Computed values

- In3AlAs2Bi2 (space group Cm): DFT (PBE) mean distance d_avg of the 4 nearest atoms from the In site 2.811 Å
- In5PAs4 (space group Cm): r2SCAN meta-GGA mean distance d_avg of the 4 nearest atoms from the In site 2.627 Å
- In5As3Sb2 (space group C2): DFT (PBE) mean distance d_avg of the 4 nearest atoms from the In site 2.759 Å
- Ga2InBN4 (space group Cm): DFT (PBEsol) mean distance d_avg of the 4 nearest atoms from the In site 2.072 Å
- Ga3InO6 (space group Cm): DFT (PBEsol) (remark: doubtful) mean distance d_avg of the 4 nearest atoms from the In site 2.056 Å